Calculations on tetragonal Mn2BeAs2 (space group P42/nmc) with r²SCAN yield a largest local moment of 3.87 μ_B, a saturation magnetisation μ_0M_s of 0.00 T and an energy change from FM to the most stable non-FM ordering of -432 meV per magnetic atom.

With HSE06, we obtain for TlFeO(CO3) (space group Pca21) a largest local moment of 3.81 μ_B, a saturation magnetisation μ_0M_s of 0.00 T and an energy change from FM to the most stable non-FM ordering of -215 meV per magnetic atom.

With r2SCAN+U, we obtain for rhombohedral LiCaCu3Os3O12 (space group R-3) (remark: the magnetic order is undecided) a largest local moment of 1.14 μ_B, a saturation magnetisation μ_0M_s of 0.22 T and a magnitude of the spin polarisation P at the Fermi energy of 40 %.

With r2SCAN+rVV10, we obtain for Pt2SnVSe6 (space group P1) (remark: the magnetic order is undecided) a largest local moment of 1.98 μ_B, a saturation magnetisation μ_0M_s of 0.00 T, a magnitude of the spin polarisation P at the Fermi energy of 0.00 % and an energy change from FM to the most stable non-FM ordering of -36 meV per magnetic atom.